Simulation summary

r2SCAN+U predicts that Fe9Si3O16 (R3m) has a density of 4.89 g/cm³ and an energy above competing phases of 21 meV/atom.
r2SCAN gives TmMn$_{4}$Ge$_{2}$ (#65) (remark: 4f moments left out) a net moment of 0.0 μB/atom.
r2SCAN predicts that KTlHgF$_{6}$ (#174) has a volume of 13 Å³/atom.
r2SCAN predicts that Ba3ZrRuO7 (I4mm) has a density of 6.50 g/cm³, an energy above competing phases of 22 meV/atom, a cohesive energy of 5.98 eV/atom and a states at Fermi level of 0.26 per eV per atom.
r2SCAN gives infinite-layer SrFeO$_{2}$ a net moment of 0.0 μB/atom.
PBE predicts that Mn7B8 (Cm) has a largest atomic moment of 1.61 μB, a magnetisation of 0.81 T, a size of the spin polarisation at Fermi level of 38 % and a lead of parallel spins over the best other order of 79 meV per magnetic atom.
r2SCAN+U predicts that Sr$_{2}$Ni$_{3}$Te$_{2}$O$_{12}$ (#5) has a largest atomic moment of 1.68 μB, a magnetisation of 0.00 T and a lead of parallel spins over the best other order of -3 meV per magnetic atom.
HSE06 predicts that MgBeTe$_{2}$ (#33) has a computed least direct gap of 3.27 eV.